With optB88-vdW, we obtain for a neutral La vacancy (next to 1 Ir and 2 Pt) in La8RuIrPt2 [P2/m] (24-atom cell) a DOS within ~0.4 eV of EF of 0.942 states/eV per atom.
With r2SCAN+rVV10, we obtain for neutral Ag_{Hf} in cubic Ag1 Co4 Hf1 [F4̄3m] (24-site supercell) a DOS within ~0.4 eV of EF of 0.840 states/eV per atom, a degree of spin polarisation around EF of -57.12 %, a M_tot per cell of 25.33 μB and a maximum spin magnetic moment on a single atom of 1.834 μB.
Calculations on neutral Pd_{Fe} in orthorhombic Fe1 Pd4 Ti1 [Cmmm] (36-site supercell) with DFT-PBEsol yield a DOS within ~0.4 eV of EF of 0.745 states/eV per atom, a degree of spin polarisation around EF of -38.71 %, a M_tot per cell of 12.92 μB and a maximum spin magnetic moment on a single atom of 2.688 μB.
Calculations on La_{Y} in hexagonal Ni3 Si2 Y1 [P6₃/mmc] (16.7% La substitution) with DFT-r2SCAN (remark: doubtful: differences from other cells or methods may come from unequal k-meshes, smearings or other settings) yield a DOS within ~0.4 eV of EF of 0.560 states/eV per atom.
Calculations on neutral Heᵢ in monoclinic Ag1 O4 Ru1 [C2/c] (24-site supercell) with DFT-r2SCAN yield a DOS within ~0.4 eV of EF of 0.485 states/eV per atom.
Calculations on La substituting for Sr in SrRh2As2 [P21/c] (1 in 8) with DFT-PBEsol yield a DOS within ~0.4 eV of EF of 0.470 states/eV per atom.
Calculations on neutral Hᵢ in cubic Al2 Hf6 N1 [Fm3̄m] (36-site supercell) with optB88-vdW yield a DOS within ~0.4 eV of EF of 0.677 states/eV per atom.
Calculations on neutral Ge_{Pt} (5-fold site) in tetragonal Ag1 Ge4 La2 Pt3 [P4̄m2] (30-site supercell) with OFR2 yield a DOS within ~0.4 eV of EF of 0.422 states/eV per atom.
With DFT-HSE06, we obtain for a neutral In vacancy (6-fold site) in PtAu3In2 [C2/m] (36-atom cell) a DOS within ~0.4 eV of EF of 0.284 states/eV per atom.
Calculations on I_{Te} in monoclinic Cu2 Ge1 Hg1 Se2 Te2 [C2] (1 out of 8) with r2SCAN+SOC yield a DOS within ~0.4 eV of EF of 0.143 states/eV per atom.
Calculations on monoclinic Ge2 La3 Pd1 Pt1 [C2/c] with OFR2 yield a DOS within ~0.4 eV of EF of 0.796 states/eV per atom.
With DFT-r2SCAN, we obtain for neutral V_{Pd} (13-fold site) in hexagonal Pd2 Sn1 [P6̄2m] (27-site supercell) a DOS within ~0.4 eV of EF of 0.294 states/eV per atom.
With DFT-PBEsol, we obtain for orthorhombic Al1 Ga3 In1 Ir1 Nd1 [Fmmm] (remark: not the ground state) a DOS within ~0.4 eV of EF of 0.995 states/eV per atom, a degree of spin polarisation around EF of 68.63 %, a maximum spin magnetic moment on a single atom of 2.998 μB and a mixing energy relative to NdIrInGa₄ and NdIrInAl₄ in the P4/mmm structure of 0.053 meV atom⁻¹.
Calculations on tetragonal Rh1 Sn2 [I4/mcm] with optPBE-vdW yield a DOS within ~0.4 eV of EF of 0.395 states/eV per atom.
Calculations on neutral Cu_{Co} in cubic Co4 Cu1 Ta1 [F4̄3m] (24-site supercell) with DFT-PBEsol yield a DOS within ~0.4 eV of EF of 1.184 states/eV per atom, a degree of spin polarisation around EF of -36.82 %, a M_tot per cell of 8.23 μB and a maximum spin magnetic moment on a single atom of 0.703 μB.
With LDA (VWN), we obtain for hexagonal Au4 Ba1 Mg6 [P6̄m2] a DOS within ~0.4 eV of EF of 0.490 states/eV per atom.
With rVV10, we obtain for a neutral Ti-on-Pt antisite in TiPt2S2Se4 [P-3m1] (36-atom cell) (remark: doubtful: the average over energy may be far from the value at the Fermi level itself, and can even change the other way) a DOS within ~0.4 eV of EF of 0.457 states/eV per atom.
With r2SCAN+D3(BJ)-ATM, we obtain for Ge substituting for Ga (next to 6 Ga, 3 Rh, 4 Ru and 1 Sc) in ScRu2RhGa4 [R-3m] (1 in 16) a DOS within ~0.4 eV of EF of 0.297 states/eV per atom.
With DFT-PBEsol, we obtain for orthorhombic Ba2 Nb13 O18 Zn1 [Fmm2] a DOS within ~0.4 eV of EF of 0.315 states/eV per atom.
Calculations on Mo substituting for V in V2WB6 [P6/mmm] (1 in 6) with DFT-r2SCAN yield a DOS within ~0.4 eV of EF of 0.436 states/eV per atom.
Calculations on cubic Cu1 Ni1 Zn1 Zr1 [F4̄3m] with vdW-DF-cx yield a DOS within ~0.4 eV of EF of 0.697 states/eV per atom.
With DFT-HSE06, we obtain for orthorhombic Pd12 Sr1 [Immm] a DOS within ~0.4 eV of EF of 0.903 states/eV per atom.
Calculations on neutral V_{Al} (next to 8 Al, 3 Nb and 1 Ti) in monoclinic Al9 Nb1 Ti1 W1 [Cm] (36-site supercell) with DFT (LDA) yield a DOS within ~0.4 eV of EF of 0.367 states/eV per atom.
With HSEsol, we obtain for Cd substituting for In in UNi4In [F-43m] (1 in 4) (remark: doubtful: the cells may be in different spin or electronic states, so their differences needn't come from the stated change) a DOS within ~0.4 eV of EF of 0.462 states/eV per atom, a degree of spin polarisation around EF of -11.24 %, a M_tot per cell of 10.85 μB and a maximum spin magnetic moment on a single atom of 0.960 μB.